Simulation summary

When WMoB8 [P-6m2] is calculated with DFT (r2SCAN), the bulk modulus is 297 GPa.
When WTeSe [P63mc] is calculated with r2SCAN+rVV10, the bulk modulus is 47 GPa.
We ran r2SCAN+rVV10 on lithium niobite (NbLiO₂) and found that its bulk modulus is 171 GPa.
When Co2Ni2ZnSi5 [P-3m1] is calculated with DFT (PBEsol), the bulk modulus is 184 GPa.